We ran r2SCAN on N on Ge's site next to a vacancy of Ge in diamond-cubic Ge [Fd-3m] (at the measured lattice, charge -1) (remark: such values missed their lab check; the ground state's spin is unsure; one k-point can split like atoms by about 0.3 eV) and found that its initial-state ΔEB(Ge 2p) w.r.t. perfect crystal (avg. of 2 atoms at r = 4.2 Å from defect center, lower-valued of 2 site types at this r) is -0.41 eV, its Ge 2p BE shift vs. defect-free bulk in the initial-state approximation (single atom 4.2 Å from the defect centre, higher-valued of 2 environments at this distance) is -0.32 eV, its average change in germanium 2p binding energy from its perfect-crystal value for 3 atoms 4.8 Å from the defect center (initial-state approximation) is -0.25 eV, its initial-state chemical shift of the germanium 2p binding energy for one atom 5.2 Å from the centre of the defect, referenced to the perfect lattice is -0.47 eV, its average change in germanium 2p binding energy from its perfect-crystal value for 2 atoms 6.0 Å from the defect center (initial-state approximation) is -0.32 eV and its initial-state chemical shift of the germanium 2p binding energy for one atom 6.1 Å from the centre of the defect, referenced to the perfect lattice is -0.34 eV.
When F on O's site next to Si on Ge's site in alpha-quartz GeO2 [P3121] (charge +1) is calculated with r2SCAN (remark: such values missed their lab check), the initial-state chemical shift of the germanium 2p binding energy for one atom 4.3 Å from the centre of the defect, referenced to the perfect lattice is 0.39 eV, the initial-state chemical shift of the oxygen 1s binding energy for one atom 5.1 Å from the centre of the defect, referenced to the perfect lattice is 0.82 eV, the initial-state chemical shift of the germanium 2p binding energy for one atom 5.2 Å from the centre of the defect, referenced to the perfect lattice is 0.40 eV, the initial-state chemical shift of the germanium 2p binding energy for one atom 5.3 Å from the centre of the defect, referenced to the perfect lattice is 1.14 eV and the initial-state chemical shift of the germanium 2p binding energy for one atom 5.4 Å from the centre of the defect, referenced to the perfect lattice is 1.19 eV.